orthorhombic MgTa₂S₆ (Imm2, #44) by HSE06 -> ΔEf -0.94 eV per atom
TiCuCoAl (F-43m) by PBEsol -> ΔEf -0.43 eV per atom
monoclinic Cd₃In₃P₃SeS₂ (Cm, #8) by MACE-MPA-0 (machine-learned potential) -> ΔEf -0.42 eV per atom
CaMg5Bi4 (P-3m1) by rSCAN -> ΔEf -0.49 eV per atom
trigonal Au₂ZrP₂ (P3̄m1, #164) by HSE06 -> ΔEf -0.45 eV per atom
tetragonal K₂ZnSiTe₄ (I4̄2m, #121) by LDA -> ΔEf -0.62 eV per atom
Sr2CdB2O6 (C2/m) by r2SCAN -> ΔEf -2.72 eV per atom
monoclinic ordered RbHgTe₀.₅Se₀.₅ (C2/m, #12) by r2SCAN+SOC -> ΔEf -0.73 eV per atom
WPt3Cu2 (P4/mmm) by PET-OMAD-S (machine-learned potential) -> ΔEf -0.21 eV per atom
monoclinic SrPb₅S₆ (C2/m, #12) by optPBE-vdW -> ΔEf -0.98 eV per atom
tetragonal MgMoCu₂ (P4/mmm, #123) by LDA -> ΔEf 0.12 eV per atom
orthorhombic Al₅Si (Cmmm, #65) by PBEsol -> ΔEf 0.04 eV per atom
ZrPtS2Se2 (P3m1) by HSE06+D3(BJ) (remark: doubtful: it includes the strain energy of another functional's geometry) -> ΔEf -1.06 eV per atom
tetragonal ScTi₂InC (P4/mmm, #123) by r2SCAN -> ΔEf -0.70 eV per atom
trigonal Sc₂CuGa₃ (P3m1, #156) by HSE06 -> ΔEf -0.63 eV per atom
monoclinic Ag₂Au₂Al (C2/m, #12) by HSE06 -> ΔEf -0.17 eV per atom
tetragonal Sc₃ZrSb₂ (P4̄m2, #115) by LDA -> ΔEf -0.85 eV per atom
tetragonal PbAl₂S₄ (I422, #97) by PBEsol -> ΔEf -0.94 eV per atom
FrInSe2 (R-3m) by r2SCAN -> ΔEf -0.97 eV per atom
rhombohedral La₂OSeF₂ (R3̄m, #166) by MS1 (remark: doubtful: it includes the strain energy of another functional's geometry) -> ΔEf -3.55 eV per atom
tetragonal Ca₂LaInN (P4/mmm, #123) by HSE06 -> ΔEf -0.78 eV per atom
orthorhombic Au₂MgSiS₄ (Pmn2₁, #31) by r2SCAN -> ΔEf -0.65 eV per atom
hexagonal ZnSc₄C₂S (P6̄m2, #187) by HSE06 (remark: doubtful: it includes the strain energy of another functional's geometry) -> ΔEf -0.97 eV per atom
rhombohedral CsRb₂InCl₆ (R3, #146) by optB88-vdW (remark: doubtful: it includes the strain energy of another functional's geometry) -> ΔEf -1.86 eV per atom
trigonal Sr₂OsO₆ (P3̄, #147) by HSE06 -> ΔEf -1.74 eV per atom
Zn8SnGe3O16 (Cm) by MACE-MPA-0 (machine-learned potential) -> ΔEf -1.61 eV per atom
cubic CsRbTe (F4̄3m, #216) by RPA@r2SCAN -> ΔEf -1.21 eV per atom
trigonal Cd₃Mg₃S₂Se₄ (P3m1, #156) by HSE06 -> ΔEf -1.11 eV per atom
monoclinic Mn₃Pd₂PtNi₆ (C2/m, #12) by PBEsol -> ΔEf -0.12 eV per atom
orthorhombic W₂Ni (Cmmm, #65) by r2SCAN -> ΔEf 0.19 eV per atom
orthorhombic ordered Sr₀.₅Ca₀.₅Fe₂Ge₂ (Cmmm, #65) by PET-OMat-S (machine-learned potential) -> ΔEf -0.29 eV per atom
tetragonal ScRhPtIn (I4̄m2, #119) by PET-OMat-S (machine-learned potential) -> ΔEf -0.87 eV per atom